Simulation summary

* freestanding (110)-oriented cubic Fm-3m HfO2 thin film with a thickness of 5 cation layers, unpassivated, symmetry enforced: one-shot HSE06 on r²SCAN+rVV10 orbitals and geometries (remark: not checked against measurements; keeps its phase only while its symmetry is held; the k-mesh can miss a band edge) VBM depth below the mean vacuum level of the two faces 5.66 eV, Eea averaged over the two sides 1.30 eV, theoretical energy band gap (counting any surface states) 4.36 eV
* bare TiN(100), inhibitor layer of diethyl disulfide (bound by Et2S2 → 2 C2H5S*), 1.78 nm² cell: rev-vdW-DF2//r²SCAN+rVV10 (remark: r2SCAN+rVV10 missed its lab check on layers' densities and losses; its electronic state is in doubt) coverage at saturation, defined by site exhaustion or by further molecules gaining over 1.3 eV less than the first 2.8 molecules per nm²